## Ti3ZnN (Pm-3m, #221), neutral Ti-on-Zn antisite defect, 35 atoms per supercell
DFT (r2SCAN) results
average displacement of first-nearest-neighbor atoms away from the defect site: -0.010 angstrom
max. displacement of host atoms: 0.026 angstrom

## Ga5As3Sb2 (I-4m2, #119), neutral Ga-on-As antisite defect (site 1 of 2), 30 atoms per supercell
DFT (r2SCAN) results
average displacement of first-nearest-neighbor atoms away from the defect site: -0.028 angstrom
max. displacement of host atoms: 0.085 angstrom